Task: estimate the PET-OMAD-S (machine-learned potential) result for Cu3KSe2 [P-3m1, #164].
Answer: bulk modulus B 16 GPa

Task: estimate the DFT (PBEsol) result for ordered Sn0.25Ge0.125Si0.625 [R3m, #160].
Answer: bulk modulus B 71 GPa

Q: What does r2SCAN meta-GGA give for ordered Sr2.5Ca0.5MgAg2 [I4/mmm, #139]?
A: The bulk modulus B is 27 GPa.

Q: What does DFT (PBEsol) give for GeSi4C5 [I-4m2]?
A: The bulk modulus B is 215 GPa.